Simulation summary

Ni2O(SO4) in C2/m / r2SCAN / formation energy per atom: -1.3 eV atom⁻¹
hexagonal WRe₆Ru in P6̄m2, No. 187 / r2SCAN / atomic volume: 15 Å³/atom